First-principles data

ωB97M-V/SMD//B3LYP-D4 with no outer waters gives [Zr(C4H2O4)(OH)2(H2O)2] dissolved in water (distorted octahedral, singlet, ligand bound by 2 carboxyl O; ligand, in any protonation state: maleate) an intrinsic atomic orbital charge on Zr of 1.74 e, an intrinsic atomic orbital charge on the maleate ligand of -1.26 e, a mean intrinsic atomic orbital charge per hydroxide ligand of -0.41 e, a mean intrinsic atomic orbital charge per water ligand of 0.17 e and an intrinsic atomic orbital charge on the most positive H of 0.446 e. ωB97M-V/SMD//B3LYP-D4 with no outer waters gives [Zr(C5H7O2)2(OH)2] dissolved in water (distorted octahedral, singlet, ligand bound by 4 carbonyl O; ligand, in any protonation state: acetylacetonate) an intrinsic atomic orbital charge on Zr of 1.70 e, a mean intrinsic atomic orbital charge per acetylacetonate ligand of -0.40 e, a mean intrinsic atomic orbital charge per hydroxide ligand of -0.45 e and an intrinsic atomic orbital charge on the most positive H of 0.400 e.